{"formula": "amorphous Si3N4 with 4.3 NH2 and 4.3 NH per nm², carrying the product of Mo(C6H6)2 → Mo(C6H6)* + C6H6", "case": "reaction Mo(C6H6)* + H2 → MoH(C6H6)* + H* (with that H on an atom that held the fragment, with further changes of bonds), 10 Pa gas pressure, 1.16 nm² cell", "xc": "transition-state theory on optB88-vdW//r2SCAN+rVV10", "remark": "not checked against measurements; a lower path may exist; its edge-sharing tetrahedra may be unusually reactive; one patch of a glass that a learned potential made; other bonds change too; the precursor's own reaction is doubtful; the slab has a lower form", "decadic logarithm of the reverse reaction rate constant, k in s⁻¹, at 250 °C": 1.9}
{"formula": "clean Ru(0001)", "case": "reaction Ru(chd)(CO)3 → C9H7O3Ru* + H* (by C-H scission; Ru(chd)(CO)3 = tricarbonyl(1,3-cyclohexadiene)ruthenium) at a full inhibitor layer of butanethiol (bound by BuSH → C4H9S* + ½ H2; 5.7 per nm²), less one molecule per cell,, 10 Pa gas pressure, 1.57 nm² cell", "xc": "transition-state theory on r2SCAN+rVV10", "remark": "not checked against measurements; a product has no bond to the surface, and might desorb; an unconfirmed saddle; with estimated vibrations", "decadic logarithm of the reverse reaction rate constant, k in s⁻¹, at 250 °C": 8.7}
{"formula": "amorphous Al2O3 with 7.2 OH per nm²", "case": "reaction O-H* + MoO2Cl2 → O-MoO2Cl* + HCl at a full inhibitor layer of CF3COOH (bound by CF3COOH + OH* → C2O2F3* + H2O; 3.6 per nm²), 1.11 nm² cell, gas at 10 Pa", "xc": "transition-state theory on r2SCAN+rVV10", "remark": "not checked against measurements; an unconfirmed saddle; one patch of a glass that a learned potential made; other bonds change too; the slab has a lower form; with estimated vibrations", "decadic logarithm of the reverse reaction rate constant, k in s⁻¹, at 400 °C": 6.4}
{"formula": "pristine TiN(100)", "case": "reaction CoCp(CO)2 → Co(CO)2* + C5H5* (CoCp(CO)2 = dicarbonyl(cyclopentadienyl)cobalt), 10 Pa gas pressure, 1.16 nm² cell", "xc": "transition-state theory on optB88-vdW//r2SCAN+rVV10", "remark": "r2SCAN+rVV10 missed its lab check on sticking probabilities; a higher saddle may lie on the way; a lower path may exist; the saddle may be that of another motion", "decadic logarithm of the reverse reaction rate constant, k in s⁻¹, at 250 °C": 11.6}
{"formula": "amorphous HfO2 with 6.7×10¹⁴ OH/cm²", "case": "reaction O-H* + Hf(NEtMe)4 → O-Hf(NEtMe)3* + HNEtMe (Hf(NEtMe)4 = tetrakis(ethylmethylamido)hafnium) at a full inhibitor layer of aniline (bound by aniline + OH* → C6H6N* + H2O; 4.2 per nm²), 10 Pa gas pressure, 1.19 nm² cell", "xc": "transition-state theory on HSE06-D3(BJ)//r2SCAN+rVV10", "remark": "not checked against measurements; a surface atom is drawn up, over an unknown barrier; an unconfirmed saddle; one patch of a glass that a learned potential made; with estimated vibrations", "decadic logarithm of the reverse reaction rate constant, k in s⁻¹, at 250 °C": 0.1, "lg of the reactive collision probability at the surface at 250 °C": -26.5}
{"formula": "clean W(110)", "case": "reaction HfCp(OMe)3 → HfC8H12O3* + H* + H* (in which further bonds part too; HfCp(OMe)3 = (cyclopentadienyl)trimethoxohafnium), 10 Pa gas pressure, 1.13 nm² cell", "xc": "transition-state theory on r2SCAN+rVV10", "remark": "this method missed its lab check on sticking probabilities; other bonds change too; with estimated vibrations", "decadic logarithm of the reverse reaction rate constant, k in s⁻¹, at 250 °C": -14.6}
{"formula": "bare C54-phase TiSi2(001)", "case": "reaction Hf(NMe2)4 → C8H23HfN4* + H* (by C-H scission; Hf(NMe2)4 = tetrakis(dimethylamido)hafnium) at a full inhibitor layer of butanal (bound by butanal → C4H7O* + H*; 3.8 per nm²), less one molecule per cell,, 10 Pa gas pressure, 1.57 nm² cell", "xc": "transition-state theory on optB88-vdW//r2SCAN+rVV10", "remark": "not checked against measurements; a product has no bond to the surface, and might desorb; the inhibitors move aside, over an unknown barrier; the slab has a lower form; with estimated vibrations", "decadic logarithm of the reverse reaction rate constant, k in s⁻¹, at 250 °C": 10.3}
{"formula": "Cu2O(100) with 5.6 bridging OH per nm² (a model of copper's native oxide)", "case": "reaction MoO2Br2 → MoO2Br* + Br* (with one of the surface's OH pulled off it and onto the Mo), 1.43 nm² cell, gas at 10 Pa", "xc": "transition-state theory on HSE06-D3(BJ)//r2SCAN+rVV10", "remark": "r2SCAN+rVV10 missed its lab check on sticking probabilities", "decadic logarithm of the reverse reaction rate constant, k in s⁻¹, at 250 °C": 0.8}